Computed values

| formula | symmetry | system | method | result |
|---|---|---|---|---|
| Bi$_{3}$In$_{3}$S$_{8}$ | R-3m | - | r2SCAN+rVV10 | sulfur 3p occupation number per atom 4.6; S 3p-band center vs. E$_{F}$ (occupied states) -4.07 eV |
| Na$_{3}$Mn$_{2}$SbO$_{6}$ | C2/m | - | r2SCAN+U | Mn spin moment magnitude (with SOC) 4.26 Bohr magnetons |
| PbGdAgTe$_{3}$ | P2$_{1}$/m | Mössbauer hyperfine parameters of 155Gd | r2SCAN+rVV10 | δ(Gd) relative to the SmPd$_{3}$ source 0.54 mm/s; eQV_zz(Gd) -1.52 mm/s; main component V$_{zz}$ of the EFG tensor at Gd -3.45 ×10²¹ V/m²; electric field gradient asymmetry η at the gadolinium nucleus 0.64 |
| Ni5RuZn6 | Cmmm | - | r2SCAN meta-GGA | mean atoms-in-molecules (AIM) basin volume for Ni 12.1 Å³; mean atoms-in-molecules (AIM) basin volume for Ru 16.0 Å³; mean atoms-in-molecules (AIM) basin volume for Zn 11.0 Å³ |
| Ca$_{3}$Rh$_{2}$Ga$_{9}$ | Immm | - | r2SCAN meta-GGA | real part of the dielectric function at 633 nm -1.1; absorptive part ε$_{2}$ of the complex permittivity for 633 nm light 23 |
| W$_{3}$MoTe$_{2}$Se$_{4}$S$_{2}$ | P3m1 | - | r2SCAN+rVV10 | tellurium 5p occupation number per atom 4.1; Te 5p-band center vs. E$_{F}$ (occupied states) -3.47 eV; selenium 4p occupation number per atom 4.2; Se 4p-band center vs. E$_{F}$ (occupied states) -3.97 eV; sulfur 3p occupation number per atom 4.3; S 3p-band center vs. E$_{F}$ (occupied states) -4.38 eV |
| La$_{3}$YCu$_{2}$ | Pmc2$_{1}$ | - | r2SCAN meta-GGA | shortest La–Cu distance 2.84 Å; shortest Y–Cu distance 2.89 Å |
| PdCu$_{4}$Ag | F-43m | - | r2SCAN meta-GGA | B$_{0}$ 148 GPa |
| MoPt5 | Cmmm | - | r2SCAN meta-GGA | C$_{abs}$/V of a small sphere in water (400–700 nm) 8.4 μm²/μm³; C$_{abs}$/V of a small sphere in water (700–1350 nm) 2.5 μm²/μm³ |
| WRh5 | Cmmm | - | r2SCAN meta-GGA | shortest W–Rh distance 2.64 Å; closest Rh–Rh contact distance 2.65 Å |
| Ba2MgIn3Ge4 | P-4m2 | - | r2SCAN meta-GGA | average interband ε₂ between 800 and 2500 nm 17 |
| InPuF$_{6}$ | Fm-3m | - | r2SCAN shifted to the HSE06 gap | direct optical absorption onset E$_{onset}$ at 10 μm⁻¹ 6.76 eV; direct absorption coefficient at 589 nm 0.00 per μm; theoretical maximum power conversion efficiency of a 0.5 μm thick solar cell from direct absorption 0.2 % |
| Sr$_{2}$Pd$_{2}$Sb | C2/c | - | r2SCAN+rVV10 | avg. Bader charge (Sr) 1.34 e; avg. Bader charge (Pd) -0.94 e; avg. Bader charge (Sb) -0.79 e |
| SrCu$_{3}$Ga | Imma | - | r2SCAN meta-GGA | C$_{abs}$/V of a small sphere in water (400–700 nm) 27 μm²/μm³; C$_{abs}$/V of a small sphere in water (700–1350 nm) 4.0 μm²/μm³ |
| CuTaO3 | C2/m | - | r2SCAN meta-GGA | copper 3d occupation number per atom 9.6; band center ε_3d − E$_{VBM}$ of occupied Cu states -1.20 eV; tantalum 5d occupation number per atom 2.4; band center ε_5d − E$_{VBM}$ of occupied Ta states -5.78 eV; oxygen 2p occupation number per atom 4.9; band center ε_2p − E$_{VBM}$ of occupied O states -4.71 eV |
| Hf2ZrRu3 | P4/mmm | - | r2SCAN meta-GGA | N(E$_{F}$) including spin-orbit coupling 0.20 per eV per atom; binding energy per atom relative to free atoms (SOC included) 6.81 eV per atom |